The 197Au Mössbauer spectrum of Sc2Mg2Ag2AuZn (space group P-4m2) was studied in DFT (r2SCAN), where its Au quadrupole splitting equals 0.08 mm/s. Au-197 Mossbauer data on AuAg3La2 (space group Pmm2) was studied in DFT (r2SCAN), where its Au quadrupole splitting equals 3.27 mm/s, its electric field gradient Vzz at Au equals 30.8 ×10²¹ V/m² and its EFG asymmetry parameter η at the Au site equals 0.06. Within DFT (r2SCAN), the 197Au Mössbauer spectrum of Y2RhAuIn4 (space group Amm2) is found to have an Au quadrupole splitting of 1.48 mm/s, an electric field gradient Vzz at Au of 13.6 ×10²¹ V/m² and an EFG asymmetry parameter η at the Au site of 0.41. Au-197 Mossbauer data on IrSnAuS3 (space group Cmcm) was studied in DFT (r2SCAN), where its Au quadrupole splitting equals 3.65 mm/s, its electric field gradient Vzz at Au equals 32.6 ×10²¹ V/m² and its EFG asymmetry parameter η at the Au site equals 0.58. Ir-193 Mossbauer data on In5IrSc (space group P4/mmm) was studied in DFT (r2SCAN), where its Ir quadrupole splitting equals 0.91 mm/s, its electric field gradient Vzz at Ir equals 5.88 ×10²¹ V/m² and its EFG asymmetry parameter η at the Ir site equals 0.00. Au-197 Mossbauer data on AuCuLaSi2 (space group I-4m2) was studied in DFT (r2SCAN), where its Au quadrupole splitting equals -1.23 mm/s, its electric field gradient Vzz at Au equals -11.6 ×10²¹ V/m² and its EFG asymmetry parameter η at the Au site equals 0.00. Within DFT (r2SCAN), Ir-193 Mossbauer data on SnIrY3 (space group Cmcm) is found to have an Ir quadrupole splitting of 1.97 mm/s, an electric field gradient Vzz at Ir of 12.1 ×10²¹ V/m² and an EFG asymmetry parameter η at the Ir site of 0.55. Within r2SCAN+rVV10, Au-197 Mossbauer data on In4AuBiSe8 (space group R3m) is found to have an Au quadrupole splitting of -0.84 mm/s, an electric field gradient Vzz at Au of -7.91 ×10²¹ V/m² and an EFG asymmetry parameter η at the Au site of 0.00. Ir-193 Mossbauer data on Ir3CaGe7 (space group R-3c) was studied in DFT (r2SCAN), where its Ir quadrupole splitting equals 1.11 mm/s, its electric field gradient Vzz at Ir equals 6.76 ×10²¹ V/m² and its EFG asymmetry parameter η at the Ir site equals 0.65. Within DFT (r2SCAN), the 197Au Mössbauer spectrum of La4Pt2Au (space group I41/amd) is found to have an Au quadrupole splitting of -1.73 mm/s, an electric field gradient Vzz at Au of -16.3 ×10²¹ V/m² and an EFG asymmetry parameter η at the Au site of 0.00. Ir-193 Mossbauer data on PdIrMgSc (space group P4mm) was studied in DFT (r2SCAN), where its Ir quadrupole splitting equals -0.51 mm/s, its electric field gradient Vzz at Ir equals -3.32 ×10²¹ V/m² and its EFG asymmetry parameter η at the Ir site equals 0.00. Within DFT (r2SCAN), Au-197 Mossbauer data on Au2MnMg (space group P4/mmm) is found to have an Au quadrupole splitting of -0.02 mm/s. Within DFT (r2SCAN), Au-197 Mossbauer data on AuPd2Mg3Gd2La (space group Amm2) is found to have an Au quadrupole splitting of 0.77 mm/s, an electric field gradient Vzz at Au of 7.17 ×10²¹ V/m² and an EFG asymmetry parameter η at the Au site of 0.19. Au-197 Mossbauer data on Ga4Au2Hf3 (space group C2/m) was studied in DFT (r2SCAN), where its Au quadrupole splitting equals 1.14 mm/s, its electric field gradient Vzz at Au equals 10.8 ×10²¹ V/m² and its EFG asymmetry parameter η at the Au site equals 0.11. Ir-193 Mossbauer data on Ir2CdF12 (space group C2/c) was studied in DFT (r2SCAN), where its Ir quadrupole splitting equals 5.86 mm/s, its electric field gradient Vzz at Ir equals 36.9 ×10²¹ V/m² and its EFG asymmetry parameter η at the Ir site equals 0.42. The 193Ir Mössbauer spectrum of Ca2CoIr3 (space group R-3m) was studied in DFT (r2SCAN), where its Ir quadrupole splitting equals -3.28 mm/s, its electric field gradient Vzz at Ir equals -20.4 ×10²¹ V/m² and its EFG asymmetry parameter η at the Ir site equals 0.52. Within DFT (r2SCAN), Au-197 Mossbauer data on AuSc2YO (space group P4/mmm) is found to have an Au quadrupole splitting of -0.11 mm/s, an electric field gradient Vzz at Au of -1.08 ×10²¹ V/m² and an EFG asymmetry parameter η at the Au site of 0.00. Within DFT (r2SCAN), the 197Au Mössbauer spectrum of Y2AuGa (space group P21/m) is found to have an Au quadrupole splitting of 3.43 mm/s, an electric field gradient Vzz at Au of 32.2 ×10²¹ V/m² and an EFG asymmetry parameter η at the Au site of 0.16. The 197Au Mössbauer spectrum of NiPt2Au (space group R-3m) was studied in DFT (r2SCAN), where its Au quadrupole splitting equals 0.53 mm/s, its electric field gradient Vzz at Au equals 5.02 ×10²¹ V/m² and its EFG asymmetry parameter η at the Au site equals 0.00. Within DFT (r2SCAN), Ir-193 Mossbauer data on Ga6IrBa2 (space group P-3m1) is found to have an Ir quadrupole splitting of 0.47 mm/s, an electric field gradient Vzz at Ir of 3.07 ×10²¹ V/m² and an EFG asymmetry parameter η at the Ir site of 0.00. Within DFT (r2SCAN), Au-197 Mossbauer data on AuPd8Sb2 (space group Cm) is found to have an Au quadrupole splitting of 1.11 mm/s, an electric field gradient Vzz at Au of 10.2 ×10²¹ V/m² and an EFG asymmetry parameter η at the Au site of 0.39. Within DFT (r2SCAN), the 193Ir Mössbauer spectrum of IrPtZn4Si2 (space group P-6m2) is found to have an Ir quadrupole splitting of 1.75 mm/s, an electric field gradient Vzz at Ir of 11.4 ×10²¹ V/m² and an EFG asymmetry parameter η at the Ir site of 0.00. Within DFT (r2SCAN), Au-197 Mossbauer data on AuAgMg2 (space group P4/mmm) is found to have an Au quadrupole splitting of -0.28 mm/s, an electric field gradient Vzz at Au of -2.66 ×10²¹ V/m² and an EFG asymmetry parameter η at the Au site of 0.00. Ir-193 Mossbauer data on PdIr2Rh (space group R-3m) was studied in DFT (r2SCAN), where its Ir quadrupole splitting equals 0.72 mm/s, its electric field gradient Vzz at Ir equals 4.64 ×10²¹ V/m² and its EFG asymmetry parameter η at the Ir site equals 0.00. Within DFT (r2SCAN), Ir-193 Mossbauer data on Al2Ir (space group Pnma) is found to have an Ir quadrupole splitting of -3.84 mm/s, an electric field gradient Vzz at Ir of -24.8 ×10²¹ V/m² and an EFG asymmetry parameter η at the Ir site of 0.10. Ir-193 Mossbauer data on IrSbTe (space group P21/c) was studied in DFT (r2SCAN), where its Ir quadrupole splitting equals -1.17 mm/s, its electric field gradient Vzz at Ir equals -6.93 ×10²¹ V/m² and its EFG asymmetry parameter η at the Ir site equals 0.77. Within DFT (r2SCAN), Au-197 Mossbauer data on InAu2Sb (space group P-6m2) is found to have an Au quadrupole splitting of -1.34 mm/s, an electric field gradient Vzz at Au of -12.6 ×10²¹ V/m² and an EFG asymmetry parameter η at the Au site of 0.00. Au-197 Mossbauer data on ZnAu2NiBa8 (space group P2/m) was studied in DFT (r2SCAN), where its Au quadrupole splitting equals 0.24 mm/s, its electric field gradient Vzz at Au equals 2.16 ×10²¹ V/m² and its EFG asymmetry parameter η at the Au site equals 0.52. Au-197 Mossbauer data on AuSc2YC (space group P4/mmm) was studied in DFT (r2SCAN), where its Au quadrupole splitting equals -3.09 mm/s, its electric field gradient Vzz at Au equals -29.2 ×10²¹ V/m² and its EFG asymmetry parameter η at the Au site equals 0.00. Within DFT (r2SCAN), Au-197 Mossbauer data on Au2Pt7La3 (space group R-3m) is found to have an Au quadrupole splitting of -2.84 mm/s, an electric field gradient Vzz at Au of -26.8 ×10²¹ V/m² and an EFG asymmetry parameter η at the Au site of 0.00. Within DFT (r2SCAN), Au-197 Mossbauer data on AuPt8Fe2 (space group C2/m) is found to have an Au quadrupole splitting of -0.44 mm/s, an electric field gradient Vzz at Au of -4.12 ×10²¹ V/m² and an EFG asymmetry parameter η at the Au site of 0.21. Within DFT (r2SCAN), Au-197 Mossbauer data on Sn3AuNi4La2 (space group P-4m2) is found to have an Au quadrupole splitting of 1.66 mm/s, an electric field gradient Vzz at Au of 15.6 ×10²¹ V/m² and an EFG asymmetry parameter η at the Au site of 0.00.